- indium gallium aluminum sulfide InGaAl₂S₆ in Cm: DFT (PBEsol) energy of mixing from GaAlS3 and InAlS3 in the Cm structure -15.23 meV/atom